DFT results

According to r2SCAN, Zn$_4$OF$_6$ in P6$_3$mc has an electrons per atom (filled shells, Zn 3d) of 9.9, a band centre from the valence band top (filled shells, Zn 3d) of -4.00 eV, an electrons per atom (filled shells, O 2p) of 5.3, a band centre from the valence band top (filled shells, O 2p) of -2.02 eV, an electrons per atom (filled shells, F 2p) of 5.8 and a band centre from the valence band top (filled shells, F 2p) of -3.52 eV.
At the r2SCAN+rVV10 level, C$_8$H$_{16}$CuN$_4$O$_2$ in P-1 shows a distance to the next valence band of its spin of 0.78 eV.